First-principles data

HSE06 predicts that an Al–vacancy defect pair (Al_Si–Vac_O) in zircon-type ZrSiO4 (charge-state-specific ground-state geometry) (remark: the supercell may bias an open shell's anisotropy; it may have changed its form; not checked against measurements) has a change in formation energy at +2% biaxial strain in the (001) plane (charge +2, Fermi level at the valence band top) of -284 meV.